low quartz (SiO₂), substitutional Hf on the Si site next to a native O interstitial, charge 0, atom: Hf with 5 O at 1.92 to 2.14 Å, part of the defect | HSE06 ΔSCF on r2SCAN geometries (remark: such values missed their lab check, which had only other elements; the frozen core may make Hf's shifts 10 to 20% too large) | core-level Hf 4f binding-energy shift (relative to Hf on Si's site at charge 0): 0.17 eV